Simulation summary

Within HSE06 ΔSCF on r²SCAN+rVV10 geometries, a Si atom (in H8NSi3; bonded to 2 H and N, and to O of the surface) of reacted trisilylamine (split into H8NSi3 (on O) and H (on Ga)) on amorphous InGaZnO₄ with 6.9 OH groups/nm² (surface coverage 0.86 nm⁻²) (remark: its lab check passed, but had no case like this; one small patch, and a learned potential made the glass; the surface is metastable, as it has a lower form; other products may be lower) is found to have a core-level Si 2p3/2 binding energy (from the vacuum level of the adsorbate-free surface, calibrated to one measured line) of 106.27 eV.
Within HSE06-D3(BJ)//r²SCAN+rVV10, the reaction O-H* + Ru(EtCp)2 → O-Ru(EtCp)* + EtCpH (Ru(EtCp)2 = bis(ethylcyclopentadienyl)ruthenium) at a full inhibitor layer of octylphosphonic acid (bound by OctPO3H2 + OH* → PC8H18O3* + H2O; 0.7 per nm²) on methylated amorphous SiO₂ with 2.8 Si-CH₃/nm² and 1.4 OH/nm² (model of SiOCH) (lateral cell area: 1.45 nm²) (remark: not checked against measurements; one patch of a glass that a learned potential made; the slab may have a lower form) is found to have a transition-state energy (relative to the separated reactants) of 1.71 eV, an activation barrier (from the adsorbed state) of 2.72 eV, a shift of the transition-state energy by the inhibitor (inhibited less uninhibited surface, each at its best site) of 0.47 eV, a reaction energy (from the separated reactants to the adsorbed products) of 1.04 eV and a reaction energy (from the separated reactants to the separated products) of 2.32 eV.
A C atom (bonded to 3 H and N; one of 6 alike) of intact adsorbed Al(NMe2)3 on clean Ru(0001) surface (surface coverage 0.99 nm⁻²) was studied in PBEsol ΔSCF on r²SCAN+rVV10 geometries (remark: its lab check passed, but had no case like this), where its core-level C 1s binding energy (from the Fermi level, calibrated to one measured line) equals 285.32 eV.